Calculated properties

Q: What does r²SCAN+rVV10 give for the band of the O-H stretch of OH bonded to Si (one mode per cell) at the reacting site before the step O-SiMe3* + InMe3 → O-InMe2* + SiMe4 (earlier: SiMe3(NMe2) binds at O-H and loses NMe2 as HNMe2) on α-cristobalite SiO2(101) surface with 4.9 single silanol groups per nm² (A_cell = 1.6 nm²) (remark: such values missed their lab check in r2SCAN+rVV10)?
A: The harmonic vibrational wavenumber ν̃ is 3783 cm⁻¹, the anharmonic wavenumber estimated from a Morse potential is 3594 cm⁻¹ and the vibrational wavenumber in the harmonic approximation with hydrogen exchanged for deuterium is 2755 cm⁻¹.